Within r2SCAN+rVV10, free-standing InSe monolayer with an Ti adatom (remark: such values missed their lab check) is found to have a (0/−) thermodynamic transition level above the valence band edge of 2.15 eV, a (0/−) thermodynamic transition level below the conduction band edge of -0.07 eV and an ε(0/-1) − E_vac of -4.12 eV. Ru on the Ta site (RuTa) in B-tantalum pentoxide (C2/c, no. 15) was studied in r2SCAN with HSE06 band edges (remark: less sure for a partly filled d or f shell; the host's gap is unsure), where its (2−/3−) thermodynamic transition level above the valence band edge equals 3.73 eV and its (2−/3−) thermodynamic transition level below the conduction band edge equals 1.01 eV. A Ru interstitial (Ru_i) in monoclinic hafnium oxide (net spin 0 μB at charge 0 and 1 μB at charge -1, in a metastable form at charge 0) was studied in DD-r2SCAN (remark: one charge is never the lowest (negative U)), where its (0/−) thermodynamic transition level above the valence band edge equals 4.88 eV and its (0/−) thermodynamic transition level below the conduction band edge equals 1.70 eV. Within r2SCAN, Tc on Zr's site in monoclinic ZrO2 (P21/c) (in its lowest form at each charge) (remark: not checked against measurements) is found to have a (0/−) thermodynamic transition level above the valence band edge of 3.34 eV, a linear pressure coefficient of ε(0/-1) − E_VBM of 17 meV/GPa and a pressure coefficient of EC − ε(0/-1) of -16 meV/GPa. Mn on the W site (MnW) in tungstenite (tungsten disulfide) (P63/mmc, no. 194) was studied in HSE06 (remark: less sure for a partly filled d or f shell; a charge may not be stable; this method missed its lab check), where its (+/0) thermodynamic transition level above the valence band edge equals 0.01 eV and its (+/0) thermodynamic transition level below the conduction band edge equals 1.58 eV. O interstitial in an amorphous In-Ga mixed oxide (In:Ga = 3:1 by moles of metal) (at a site where it rests at charge 0 as a peroxide ion, with O bonded to In at 2.13 Å, In at 2.32 Å, In at 2.38 Å, and O bonded to In at 2.14 Å, In at 2.15 Å) was studied in r2SCAN (remark: a learned potential made the glass; not checked against measurements, and a related check on crystals missed; one site in one model; includes a lasting rearrangement of the glass), where its (0/2−) thermodynamic transition level above the valence band edge equals 0.54 eV. Within HSE06, W on Al's site in InAl7N8 (Cm) (an ordered alloy, on the 4b site with 4 N neighbours at a mean 1.90 Å) (remark: spin-orbit coupling matters here, and is left out; less sure for a partly filled d or f shell; the host's gap may be too narrow) is found to have a (3+/2+) thermodynamic transition level above the valence band edge of 1.57 eV, a (3+/2+) thermodynamic transition level below the conduction band edge of 2.98 eV, a (2+/+) thermodynamic transition level above the valence band edge of 2.21 eV, a (2+/+) thermodynamic transition level below the conduction band edge of 2.34 eV, a (+/0) thermodynamic transition level above the valence band edge of 3.64 eV and a (+/0) thermodynamic transition level below the conduction band edge of 0.91 eV. Within r2SCAN with HSE06 band edges + a polaron self-interaction correction, Sr on the Sn site (SrSn) in rutile tin dioxide (remark: the host's gap may be too narrow; the carriers probably lie mostly on the host's atoms) is found to have a (−/2−) thermodynamic transition level above the valence band edge of 1.54 eV and a (−/2−) thermodynamic transition level below the conduction band edge of 1.31 eV. Cu adatom on free-standing monolayer 2H-MoS2 was studied in dielectric-dependent range-separated hybrid r2SCAN (remark: such values missed their lab check), where its (+/0) thermodynamic transition level above the valence band edge equals 1.78 eV, its (+/0) thermodynamic transition level below the conduction band edge equals 0.98 eV and its ε(+1/0) − E_vac equals -4.88 eV. Within G0W0 from r2SCAN + r2SCAN relaxation energies, C on O's site in hexagonal La2O3 (P-3m1) (on the 1a site with 6 La + 6 O neighbours at a mean 2.94 Å) (remark: r2SCAN misplaces the host's 4f levels; an unsure finite-size correction; the host's gap may be too narrow; not converged with the cell's size; not checked against measurements) is found to have a (6+/4+) thermodynamic transition level above the valence band edge of 1.98 eV. Within r2SCAN, O interstitial in amorphous InGaZnO4 (cooling rate 3 K/ps) (at a site where it rests at charge 0 as a peroxide ion, with O bonded to Ga at 2.04 Å, Zn at 2.13 Å, In at 2.27 Å, and O bonded to In at 2.16 Å, In at 2.20 Å) (remark: a learned potential made the glass; not checked against measurements, and a related check on crystals missed; one site in one model; includes a lasting rearrangement of the glass) is found to have a (0/2−) thermodynamic transition level above the valence band edge of 0.72 eV. The P-P pair (PSi–PSi) in beta-silicon nitride (P63/m, no. 176) (in its lowest form at each charge) was studied in r2SCAN (remark: not checked against measurements), where its (0/2−) thermodynamic transition level above the valence band edge equals 3.90 eV, its linear pressure coefficient of ε(0/-2) − E_VBM equals 17 meV/GPa and its pressure coefficient of EC − ε(0/-2) equals -3 meV/GPa. W on the Si site (WSi) in zinc-blende GeSi was studied in HSE06 (remark: spin-orbit coupling matters here, and is left out; less sure for a partly filled d or f shell; a charge may not be stable), where its (0/−) thermodynamic transition level above the valence band edge equals 1.06 eV and its (0/−) thermodynamic transition level below the conduction band edge equals 0.03 eV. Within HSE06, Nb on Hf's site beside a vacancy of S in free-standing monolayer 1T-HfS2 (remark: the carrier is lower when delocalised; such values missed their lab check) is found to have a (0/−) thermodynamic transition level above the valence band edge of 2.45 eV, a (0/−) thermodynamic transition level below the conduction band edge of -0.27 eV and an ε(0/-1) − E_vac of -4.61 eV. H interstitial impurity inside a free-standing octahedral (1T) PtSe2 monolayer was studied in r2SCAN+rVV10 (remark: such values missed their lab check), where its (0/−) thermodynamic transition level above the valence band edge equals 1.16 eV, its (0/−) thermodynamic transition level below the conduction band edge equals 0.41 eV and its ε(0/-1) − E_vac equals -4.79 eV. Within G0W0 from r2SCAN + r2SCAN relaxation energies, Ag on Ti's site in rutile TiO2 (P42/mnm) (remark: less sure for a partly filled d or f shell; the host's gap is unsure; not converged with the cell's size; not checked against measurements) is found to have a (2−/3−) thermodynamic transition level above the valence band edge of 1.75 eV.